{"formula": "amorphous Hf59Si41 oxide", "xc": "r2SCAN+rVV10", "remark": "a learned potential made the glass; this method failed its lab check; its conductivities tend to be low", "Allen-Feldman thermal conductivity (100 K) [W/(m K)]": 0.326, "Allen-Feldman thermal conductivity (150 K) [W/(m K)]": 0.438, "Allen-Feldman thermal conductivity (200 K) [W/(m K)]": 0.520, "Allen-Feldman thermal conductivity (250 K) [W/(m K)]": 0.582, "Allen-Feldman thermal conductivity (400 K) [W/(m K)]": 0.690, "Allen-Feldman thermal conductivity (500 K) [W/(m K)]": 0.728}
{"formula": "amorphous In43Ga40Zn17 oxide", "xc": "r2SCAN+rVV10", "remark": "a learned potential made the glass", "mean Born charge (Ga) [e]": 2.94, "mean Born charge (In) [e]": 3.25, "mean Born charge (O) [e]": -2.07, "mean Born charge (Zn) [e]": 2.16}